First-principles data

- tetragonal FeCo₂Ni (P4/mmm, no. 123): EAM (force field) compression modulus 161 GPa